DFT results

ScBiSb2Se2Te4 (Pm, no. 6) by M06-SX (remark: doubtful: it includes the strain energy of another functional's geometry) → enthalpy of mixing ΔH_mix from the Pm end members ScSb3Se2Te4 and ScBi3Se2Te4 1.732 meV atom⁻¹